Simulation summary

Formula & Symmetry & Case & Method & Remark & Result \\
\hline
amorphous Ga-Zn-O with Ga:Zn = 5:1 & - & Ga atom (bonded to 4 O; 3.36 Å from the defect) at an O vacancy with one H 2.4 Å away (charge -1; as H on metal; the missing O was bonded to 3 Ga; the metals nearest to the vacant site are Ga at 1.5 Å, Ga at 1.7 Å, Ga at 2.1 Å, Ga at 3.1 Å and Zn at 3.4 Å) & DFT-r2SCAN & not checked against measurements; a learned potential made the glass; metals trap two of the electrons; without the cell's charged background, about 0.2 eV higher per unit of positive charge; with the core hole its sign may differ & initial-state Ga 1s core-level binding energy shift relative to the Ga average in the defect-free film -0.06 eV; initial-state ΔBE(Ga 1s) vs. the same atom without the defect -0.14 eV \\
gaseous O3 & - & name: ozone & binary-encounter-Bethe (BEB) theory on G0W0 levels//ωB97X-D3(BJ) & this method missed its lab check; spin-contaminated & maximum total EI cross section 4.44 Å² \\
InGaZnO$_{4}$ & P2/m, no. 10 & Va$_{Zn}$-Ga$_{Zn}$ complex, ordered-cation model, N↑ − N↓ equivalent to 1 μB at q = +2 and 0 μB at q = +1 & r²SCAN + one-dimensional multiphonon theory with HSE06 coupling & one charge is never the lowest (negative U); from an extrapolated curve; depends on where the coupling is taken; such values missed their lab check badly, and real capture can be far faster & hole trapping cross-section at 300 K, direct multiphonon mechanism, trap charge +1 before capture 2.3e-22 cm² \\
the reaction CH3Br* → CH3* + Br* on Mo/N-terminated β-Mo2N(001) & - & - & RPBE//rev-vdW-DF2 & a structure isn't fully relaxed & E$_{TS}$ − E$_{IS}$, with the adsorbed reactant as initial state 0.46 eV; transition-state energy referenced to the vapor-phase reactant 0.24 eV \\